DFT results

With HSE06 on r2SCAN geometries, we obtain for cubic germanium (Ge) (Fd3̄m, no. 227) (under hydrostatic tension) (remark: not checked against measurements) an ideal hydrostatic tensile strength (estimated at the r2SCAN peak strain) of 10.8 GPa.

Calculations on rhombohedral lithium tantalate (LiTaO₃) (R3c, no. 161) (LiNbO3-type structure, in hydrostatic tension) with PBEsol (remark: not checked against measurements) yield a first-peak true stress of the perfect crystal under hydrostatic tensile loading of 9.55 GPa and a mean linear engineering strain corresponding to the ideal strength of 5 %.

Calculations on Al (Fm-3m) (in hydrostatic tension) with r²SCAN (remark: not checked against measurements) yield a first-peak true stress of the perfect crystal under hydrostatic tensile loading of 13.6 GPa, a mean linear engineering strain corresponding to the ideal strength of 12 % and a ratio of theoretical strength to triaxial modulus 3B of 0.049.

Calculations on trigonal silica (SiO₂) (P3₁21, no. 152) (α-quartz-type, under isotropic tensile stress) with r²SCAN (remark: not checked against measurements; the structure may change to another form before the highest stress; the crystal gives way abruptly) yield a first-peak true stress of the perfect crystal under hydrostatic tensile loading of 31.5 GPa and a mean linear engineering strain corresponding to the ideal strength of 18.5 %.

Calculations on Ir (Fm-3m) (in hydrostatic tension) with PBEsol (remark: not checked against measurements; in r2SCAN an instability sets in before the peak) yield a first-peak true stress of the perfect crystal under hydrostatic tensile loading of 54.3 GPa and a mean linear engineering strain corresponding to the ideal strength of 14 %.

With HSE06 on r2SCAN geometries, we obtain for hexagonal aluminum nitride (AlN) (P6₃mc, no. 186) (WZ, hydrostatic tensile loading) (remark: not checked against measurements) an ideal hydrostatic tensile strength (estimated at the r2SCAN peak strain) of 38.1 GPa.